First-principles data

PBEsol predicts that magnesium substituting for iron (Mg(Fe)) in FeF3 in No. 141 (substitution level 1/8) has a ΔE_sub of -2.96 eV.

PET-OMat-S (machine-learned potential) predicts that tin substituting for nickel (Sn(Ni)) in FePt2Ni in No. 123 (substitution level 1/8) has a ΔE_sub of -0.04 eV.

HSE06 predicts that Zn substituting for In in In4Ga2As5Sb in P2 (1 in 8) (remark: doubtful: it includes the strain energy of another functional's geometry) has a ΔE_sub of 0.69 eV.

LDA predicts that phosphorus substituting for nitrogen (P(N)) (site 2 of 3) in ordered In0.4Ga0.6N in No. 119 (substitution level 1/25) (remark: doubtful: it includes the strain energy of another functional's geometry) has a ΔE_sub of 2.07 eV.

PBEsol gives Ti substituting for Ca in CaCo3Ga2 in P6/mmm (1 in 6) a ΔE_sub of 0.20 eV.

HSE06 predicts that Bi substituting for Te in Zr2N2Te in P63/mmc (1 in 6) (remark: doubtful: it includes the strain energy of another functional's geometry) has a ΔE_sub of 1.73 eV.

r2SCAN+D3(BJ)-ATM predicts that silicon substituting for palladium (Si(Pd)) in TaPd2 in No. 71 (substitution level 1/18) has a ΔE_sub of 0.21 eV.

PET-MAD-S 1.6 (machine-learned potential) predicts that platinum substituting for iridium (Pt(Ir)) in Ti4IrAu in No. 123 (substitution level 1/4) has a ΔE_sub of 0.15 eV.

MACE-MPA-0 (machine-learned potential) gives indium substituting for hafnium (In(Hf)) in BaPbHf2O6 in No. 38 (substitution level 1/6) a ΔE_sub of 7.02 eV.

r2SCAN+rVV10 predicts that sulfur substituting for fluorine (S(F)) (site 1 of 3) in SrMnF5 in No. 15 (substitution level 1/20) (remark: not the ground state; doubtful: it includes the strain energy of another functional's geometry) has a ΔE_sub of 3.97 eV.

WC predicts that tin substituting for aluminum (Sn(Al)) in Ag2ZnAlTe4 in No. 82 (substitution level 1/4) (remark: doubtful: it includes the strain energy of another functional's geometry) has a ΔE_sub of 0.34 eV.

rSCAN predicts that Te substituting for As (site 3 of 3) in Ga2AlAs3 in Cc (1 in 24) (remark: doubtful: it includes the strain energy of another functional's geometry) has a ΔE_sub of 1.29 eV.

SCAN+rVV10 gives sulfur substituting for nitrogen (S(N)) (site 2 of 5) in ordered In0.6Ga0.4N in No. 8 (substitution level 1/15) (remark: doubtful: it includes the strain energy of another functional's geometry) a ΔE_sub of 0.50 eV.

MACE-MPA-0 (machine-learned potential) predicts that indium substituting for yttrium (In(Y)) in YSc4O in No. 63 (substitution level 1/4) has a ΔE_sub of -1.41 eV.

MS0 predicts that niobium substituting for cadmium (Nb(Cd)) in chalcopyrite CdSiAs2 (substitution level 1/10) (remark: doubtful: it includes the strain energy of another functional's geometry) has a ΔE_sub of 1.95 eV.

PET-OMat-S (machine-learned potential) gives copper substituting for tellurium (Cu(Te)) (site 1 of 5) in Ga7Te10 in No. 155 (substitution level 1/20) a ΔE_sub of 2.55 eV.

PET-OMat-S (machine-learned potential) predicts that silicon substituting for aluminum (Si(Al)) (12-fold site) in Ti6Ni7Al16 in No. 225 (substitution level 1/16) has a ΔE_sub of -0.37 eV.

LDA gives Zr substituting for Sr in SrRuRhP2 in I-4m2 (1 in 5) (remark: doubtful: it includes the strain energy of another functional's geometry) a ΔE_sub of 2.12 eV.

r2SCAN predicts that cadmium substituting for silicon (Cd(Si)) in Mn5Si3-type Zr5Si3 in No. 193 (substitution level 1/12) has a ΔE_sub of 2.51 eV.

PBEsol gives Ti substituting for Zn in Cu2ZnGeTe4 in I-42m (1 in 4) a ΔE_sub of 0.17 eV.

r2SCAN gives indium substituting for bismuth (In(Bi)) in a sheet of Pd5BiSe2 (substitution level 1/4) (remark: doubtful) a ΔE_sub of -1.31 eV.

r2SCAN+SOC predicts that germanium substituting for aluminum (Ge(Al)) (site 3 of 4) in GaAl2N2P in No. 1 (substitution level 1/8) (remark: doubtful: it includes the strain energy of another functional's geometry) has a ΔE_sub of 3.47 eV.

PBEsol gives selenium substituting for tungsten (Se(W)) in monoclinic MgWO4 (substitution level 1/8) a ΔE_sub of 6.95 eV.

optB86b-vdW gives gallium substituting for tin (Ga(Sn)) (next to 3 Mg and 6 Yb) in YbMgSn in No. 157 (substitution level 1/9) (remark: doubtful: it includes the strain energy of another functional's geometry) a ΔE_sub of 0.86 eV.